[PET-OMat-S (machine-learned potential)] Cu3TeSe (space group P4mm), 1 + 1 superlattice: shear modulus (Hill average) = 24.34 GPa, Young's modulus (Hill average) = 65.41 GPa, elastic constant C11 = 113.2 GPa, elastic constant C12 = 47.69 GPa, elastic constant C13 = 51.27 GPa, elastic constant C33 = 101.5 GPa
[GGA-PBE] ordered ZnSe0.5S0.5 (space group P-4m2): lattice constant a = 3.954 Å, lattice constant c = 5.589 Å, density = 4.595 g/cm³, mean distance to the nearest neighbour = 2.400 Å, mean distance from Se to its 4 nearest neighbours = 2.464 Å
[HSE06@PBE] BiSbSTe2, sheet, bilayer, 180° twist, Te on top of Sb (remark: doubtful): ionization potential = 5.0 eV
[MACE-MPA-0 (machine-learned potential)] ordered NaTa0.5Nb0.5O3 (space group R3): bulk modulus = 111 GPa
[Stillinger-Weber (force field)] ordered Cd0.75Zn0.25S0.5Te0.25Se0.25 (space group Pm), superlattice, 1/1 stacking: volume = 26 Å³ per atom
[MACE-MPA-0 (machine-learned potential)] Si3Ge3Sn2 (space group Pm), 1 + 1 superlattice: elastic Debye temperature = 299.7 K
[DFT-LDA] ordered ThNBr0.5Cl0.5 (space group P4mm), superlattice, 1/1 stacking: mean electron mass = 0.71 electron masses
[DFT-LDA] Bi2SeTe2, sheet, bilayer, 180° twist, Te on top of Te: binding energy of the two layers = 0.107 J/m²
[PET-OMat-S (machine-learned potential)] HfGeSi (space group F222): bulk modulus = 124 GPa
[PBEsol+D3(BJ)] GaSe, sheet: electron affinity = 3.4 eV
[rev-vdW-DF2] WS2, sheet, bilayer, 0° twist, S atop W: binding energy of the two layers = 0.397 J/m²
[MACE-MPA-0 (machine-learned potential)] LaLuY2O6 (space group P3m1), superlattice, 2/2 stacking: energy of formation = -3.6 eV per atom
[GGA-PBE] HfMoCN (space group P3m1), superlattice, 1/1 stacking: bulk modulus = 247 GPa
[GGA-PBEsol] Ta2NbVC2 (space group P3m1), superlattice, 1/1 stacking: density of states within about 0.4 eV of the Fermi level = 0.462 states/eV per atom
[HSE06 hybrid DFT] MoSTe, sheet, two layers, parallel, Te over S (remark: doubtful): ionization potential = 6.3 eV
[GGA-PBEsol] NbWCN (space group Pmm2): density of states within about 0.4 eV of the Fermi level = 0.153 states/eV per atom
[PET-OMat-S+D3(BJ) (machine-learned potential)] ordered In0.5Al0.5S0.25Se0.75 (space group P3m1): volume = 26 Å³ per atom
[LDA (VWN)] Bi2Te3, sheet: theoretical smallest direct gap = 1.222 eV
[HSE06 hybrid DFT] ordered MgS0.25Se0.25Te0.5 (space group P4mm): theoretical band gap = 1.7 eV
[rev-vdW-DF2] MnSSe (space group P2/m): lattice constant a = 5.635 Å, lattice constant b = 3.346 Å, lattice constant c = 5.885 Å, density = 4.968 g/cm³, mean distance to the nearest neighbour = 2.365 Å, β of the conventional cell = 90.58 °
[GGA-PBE] ordered Zn0.5Hg0.5HfO3 (space group R-3), superlattice, 2/2 stacking: volume = 13 Å³ per atom
[r²SCAN+rVV10] InSe, sheet, two layers, turned 180°, Se over In: electron affinity = 4.4 eV
[PET-OMAD-S (machine-learned potential)] RuPd (space group R-3m), 1 + 1 superlattice: volume = 14 Å³ per atom
[HSE06 hybrid DFT] CuPt-ordered GaP0.5As0.5 (space group R3m): theoretical band gap = 1.9 eV [experiment: GaP0.5As0.5 (alloy, F-43m): band gap 2.05 eV]